First-principles data

- Pt3Ni4Ge4 (space group P3m1), neutral Pt vacancy (14-fold site), 33-atom cell: BEEF-vdW D(E) averaged from about 0.4 eV below to about 0.4 eV above E$_F$ 0.490 states/eV per atom
- LaPt$_4$Zn (space group F-43m): r2SCAN+rVV10 D(E) averaged from about 0.4 eV below to about 0.4 eV above E$_F$ 0.371 states/eV per atom
- BaEuFe$_2$O$_5$ (space group P4/mmm): PBEsol (remark: not the ground state) D(E) averaged from about 0.4 eV below to about 0.4 eV above E$_F$ 1.069 states/eV per atom, electron spin polarization in an energy window around E$_F$ 41.33 %, largest local spin magnetic moment μ$_{spin}$ 6.298 μB
- Rb2LiTiCl6 (space group P-3m1), neutral Rb interstitial, 30-atom cell: BEEF-vdW total magnetization of the cell 4 μB, largest local spin magnetic moment μ$_{spin}$ 1.145 μB